| Compound | Space group | System | Theory | Remark | Formation energy [eV] |
|---|---|---|---|---|---|
| Mo₂W₂Nb | I4mm | neutral W vacancy (8-fold site), pure-element reservoirs, 25-atom supercell | PBE | - | 3.8 |
| D019 SnMg₃ | - | neutral Sn on the Mg site, Sn-rich limit, 24-atom supercell | PET-OMAD-S (machine-learned potential) | - | -0.1 |
| ordered PbS₀.₂₅Se₀.₇₅ | Pmmm | neutral Se on the Pb site (site 3 of 3), pure-element reservoirs, 32-atom supercell | PBEsol | doubtful | 2.4 |
| Ru3Rh2NiAl6 | C2/m | neutral Ru vacancy (14-fold site), 24-atom cell, from the pure elements | PET-OMAD-S (machine-learned potential) | - | 1.3 |
| alpha′-Ag3In | Pm-3m | neutral Ag vacancy, 32-atom cell, In-rich | MACE-MPA-0 (machine-learned potential) | - | 0.5 |
| NbPS | Immm | neutral S on the P site, pure-element reservoirs, 30-atom supercell | r2SCAN | doubtful: it includes the strain energy of another functional's geometry | 0.4 |
| beta-tin elemental silicon | - | neutral Si interstitial, pure-element reservoirs, 32-atom supercell | PBEsol | - | 1.7 |
| AlLiSi | P4/nmm | neutral Li on the Al site, pure-element reservoirs, 24-atom supercell | SevenNet-l3i5 (machine-learned potential) | - | -0.2 |